Simulation summary

AuIn2 [Fm-3m] / GGA-PBE / second-order elastic constant C44 17.56 GPa / Poisson's ratio νH in the Hill approximation 0.365 / polycrystalline longitudinal elastic wave velocity vl 2.896 km/s / S-wave velocity of the polycrystalline material 1.336 km/s / Debye temperature ΘD from the average sound velocity 152.9 K [measured: Debye temperature 187 K (CaF2 type, calorimetric, extrapolated to 0 K)]
LaPdAl₃ [No. 107] / PET-MAD-S 1.6 (machine-learned potential) / second-order elastic constant C44 44.46 GPa / Poisson's ratio νH in the Hill approximation 0.295 / polycrystalline longitudinal elastic wave velocity vl 4.854 km/s / S-wave velocity of the polycrystalline material 2.619 km/s / Debye temperature ΘD from the average sound velocity 318.7 K
Ga₂AlP₂Sb [No. 156], lattice fixed to that of Ga₂AlAs₂Sb / GGA-PBEsol / second-order elastic constant C44 33.83 GPa / Poisson's ratio νH in the Hill approximation 0.202 / polycrystalline longitudinal elastic wave velocity vl 4.974 km/s / S-wave velocity of the polycrystalline material 3.039 km/s / Debye temperature ΘD from the average sound velocity 342.9 K
Ga7P6As [R3m] / GFN1-xTB (tight binding) / second-order elastic constant C44 33.70 GPa / Poisson's ratio νH in the Hill approximation 0.262 / hardness (Vickers, empirical estimate) 5.710 GPa / polycrystalline longitudinal elastic wave velocity vl 5.473 km/s / S-wave velocity of the polycrystalline material 3.108 km/s / Debye temperature ΘD from the average sound velocity 363.4 K
GeSi₃ [No. 156] / PET-OMat-S (machine-learned potential) / second-order elastic constant C44 48.53 GPa
B1 VC / GGA-PBE / second-order elastic constant C44 195.9 GPa / Poisson's ratio νH in the Hill approximation 0.213 / polycrystalline longitudinal elastic wave velocity vl 10.13 km/s / S-wave velocity of the polycrystalline material 6.118 km/s / Debye temperature ΘD from the average sound velocity 969.2 K [measured: Poisson's ratio 0.22 (298 K)]
Pb₃SnTi₂O₉ [No. 99] / SevenNet-l3i5 (machine-learned potential) / second-order elastic constant C44 4.34 GPa / Poisson's ratio νH in the Hill approximation 0.363 / polycrystalline longitudinal elastic wave velocity vl 3.507 km/s / S-wave velocity of the polycrystalline material 1.627 km/s / Debye temperature ΘD from the average sound velocity 223.6 K
IrPt₃Si₄ [No. 107] / MACE-MPA-0 (machine-learned potential) / second-order elastic constant C44 74.72 GPa / Poisson's ratio νH in the Hill approximation 0.344 / polycrystalline longitudinal elastic wave velocity vl 4.720 km/s / S-wave velocity of the polycrystalline material 2.303 km/s / Debye temperature ΘD from the average sound velocity 317.1 K
Hf₂CrN₃ [No. 139] / PET-OMat-S (machine-learned potential) / second-order elastic constant C44 96.14 GPa / Poisson's ratio νH in the Hill approximation 0.268 / polycrystalline longitudinal elastic wave velocity vl 6.012 km/s / S-wave velocity of the polycrystalline material 3.386 km/s / Debye temperature ΘD from the average sound velocity 504.9 K
YIn2N3 [P-3m1] / PET-OMat-S (machine-learned potential) / second-order elastic constant C44 74.38 GPa / Poisson's ratio νH in the Hill approximation 0.276 / polycrystalline longitudinal elastic wave velocity vl 6.096 km/s / S-wave velocity of the polycrystalline material 3.393 km/s / Debye temperature ΘD from the average sound velocity 471.4 K
LiCoSc₂ [No. 225] / WC / second-order elastic constant C44 20.93 GPa / Poisson's ratio νH in the Hill approximation 0.342 / polycrystalline longitudinal elastic wave velocity vl 5.454 km/s / S-wave velocity of the polycrystalline material 2.675 km/s / Debye temperature ΘD from the average sound velocity 354.3 K
LaB12Sn [P4/mmm] / MACE-MPA-0 (machine-learned potential) / second-order elastic constant C44 49.02 GPa